Simulation summary

With LDA, we obtain for wurtzite-structure ZnO containing 8.33 at.% sodium and 8.33 at.% scandium relative to total cations (fully relaxed, single Zn40Na4Sc4O48 SQS) (remark: not checked against measurements) an open-circuit LA velocity along c, v_L^D of 6.09 km/s.
With r2SCAN, we obtain for wurtzite GaN with Ca on 8.33% of the cation sites and Ti on 8.33% of the cation sites ((0001) film at 0% biaxial strain, one quasi-random Ga40Ca4Ti4N48 cell) (remark: not checked against measurements) an open-circuit LA velocity along c, v_L^D of 7.52 km/s.
With HSE06, we obtain for ZnS (wurtzite), Ca content 25% of cation sites (fully relaxed, single Zn36Ca12S48 SQS) (remark: not checked against measurements) an open-circuit LA velocity along c, v_L^D of 4.89 km/s.
With PBEsol, we obtain for wurtzite-structure AlN containing 25 at.% calcium and 25 at.% tin relative to total cations (fully relaxed, single Al24Ca12Sn12N48 SQS) (remark: the gap is narrow, which makes responses unsure) an open-circuit LA velocity along c, v_L^D of 7.30 km/s.
With r2SCAN+rVV10, we obtain for wurtzite Zn0.67Mg0.33O with Sr on 16.7% of the cation sites (stress-free, one quasi-random Zn24Mg16Sr8O48 cell) (remark: not checked against measurements) an open-circuit LA velocity along c, v_L^D of 6.35 km/s.